Simulation summary

We ran r2SCAN+rVV10 on rock salt ZnO with Mg on 66.7% of the cation sites (stress-free, one quasi-random Mg32Zn16O48 cell) and found that its average Bader charge of Zn is 1.31 e, its average Bader charge of Mg is 1.75 e and its average Bader charge of O is -1.60 e.
We ran r2SCAN+rVV10 on rocksalt-structured ZnO with substitutional Cd at a cation fraction of 33.3% (cell and ions relaxed to zero stress, single Zn₃₂Cd₁₆O₄₈ SQS cell) and found that its average Bader charge of Zn is 1.32 e, its average Bader charge of Cd is 1.26 e and its average Bader charge of O is -1.30 e.
When rocksalt-structured ZnO with substitutional Mg at a cation fraction of 4.17% (cell and ions relaxed to zero stress, single Zn₄₆Mg₂O₄₈ SQS cell) is calculated with r2SCAN+rVV10, the average Bader charge of Zn is 1.34 e, the average Bader charge of Mg is 1.75 e and the average Bader charge of O is -1.35 e.
We ran r2SCAN+rVV10 on rock salt ZnO with uncompensated vacancies on 2.08% of the O sites (no external stress, supercell composition Zn₄₈O₄₇) and found that its average Bader charge of Zn is 1.31 e and its average Bader charge of O is -1.33 e.
We ran r2SCAN+rVV10 on ZnO in the flat-layer P6_3/mmc-type hexagonal structure (planarity imposed), 16.7% of cation sites occupied by Mg (pinned to the wurtzite polymorph's (0001) surface mesh, biaxial in-plane strain of +2%, cation disorder from a single Zn₄₀Mg₈O₄₈ SQS) and found that its average Bader charge of Zn is 1.30 e, its average Bader charge of Mg is 1.74 e and its average Bader charge of O is -1.38 e.
When wurtzite ZnO doped with 33.3% Mg on the cation sites ((0001) growth plane, +2% biaxial strain, disorder represented by a single quasi-random Zn₃₂Mg₁₆O₄₈ supercell) is calculated with r2SCAN+rVV10, the average Bader charge of Zn is 1.28 e, the average Bader charge of Mg is 1.74 e and the average Bader charge of O is -1.43 e.
When vacancy-compensated Zn-doped ZrO₂ in the antipolar Pbca structure, 9.38% Zn on cation sites, 4.69% V_O on O sites (cell and ions relaxed to zero stress, single Zr₂₉Zn₃O₆₁ SQS cell) is calculated with r2SCAN+rVV10, the average Bader charge of Zn is 1.37 e, the average Bader charge of Zr is 2.68 e and the average Bader charge of O is -1.34 e.
When wurtzite ZnO with Li on 25% of the cation sites and Al on 25% of the cation sites (stress-free, one quasi-random Zn24Li12Al12O48 cell) is calculated with r2SCAN+rVV10, the average Bader charge of Zn is 1.28 e, the average Bader charge of Li is 0.89 e, the average Bader charge of Al is 2.56 e and the average Bader charge of O is -1.50 e.
We ran r2SCAN+rVV10 on zinc blende ZnO doped with 25% Be on the cation sites (cell and ions relaxed to zero stress, single Zn₃₆Be₁₂O₄₈ SQS cell) and found that its average Bader charge of Zn is 1.28 e, its average Bader charge of Be is 1.76 e and its average Bader charge of O is -1.40 e.
When wurtzite ZnO doped with 25% Cd on the cation sites ((0001) growth plane, +3% biaxial strain, disorder represented by a single quasi-random Zn₃₆Cd₁₂O₄₈ supercell) is calculated with r2SCAN+rVV10, the average Bader charge of Zn is 1.29 e, the average Bader charge of Cd is 1.22 e and the average Bader charge of O is -1.27 e.
When Sn-doped rocksalt Zn₀.₆₇Mg₀.₃₃O with Sn on 2.08% of cation sites and charge-compensating cation vacancies on 2.08% (cell and ions relaxed to zero stress, single Zn₃₀Mg₁₆SnO₄₈ SQS cell) is calculated with r2SCAN+rVV10, the average Bader charge of Zn is 1.32 e, the average Bader charge of Mg is 1.75 e, the average Bader charge of Sn is 2.50 e and the average Bader charge of O is -1.46 e.
We ran r2SCAN+rVV10 on wurtzite ZnO ((0001) film at +1% biaxial strain) and found that its average Bader charge of Zn is 1.29 e and its average Bader charge of O is -1.29 e.
We ran r2SCAN+rVV10 on zinc blende ZnO doped with 16.7% Cd on the cation sites (cell and ions relaxed to zero stress, single Zn₄₀Cd₈O₄₈ SQS cell) and found that its average Bader charge of Zn is 1.28 e, its average Bader charge of Cd is 1.20 e and its average Bader charge of O is -1.27 e.
We ran r2SCAN+rVV10 on ZnO (wurtzite), Na content 8.33% and Y content 8.33% of cation sites (cell and ions relaxed to zero stress, single Zn₄₀Na₄Y₄O₄₈ SQS cell) and found that its average Bader charge of Zn is 1.28 e, its average Bader charge of Na is 0.86 e, its average Bader charge of Y is 2.15 e and its average Bader charge of O is -1.32 e.
When ZnO in the flat-layer P6_3/mmc-type hexagonal structure (planarity imposed), 33.3% of cation sites occupied by Be (cell and ions relaxed to zero stress, single Zn₃₂Be₁₆O₄₈ SQS cell) is calculated with r2SCAN+rVV10, the average Bader charge of Zn is 1.31 e, the average Bader charge of Be is 1.76 e and the average Bader charge of O is -1.46 e.
When the polar Pca2₁ phase of ZrO₂ with 3.12 cat.% Zn and compensating vacancies on 1.56% of O sites (cell and ions relaxed to zero stress, single Zr₃₁ZnO₆₃ SQS cell) is calculated with r2SCAN+rVV10, the average Bader charge of Zn is 1.37 e, the average Bader charge of Zr is 2.69 e and the average Bader charge of O is -1.34 e.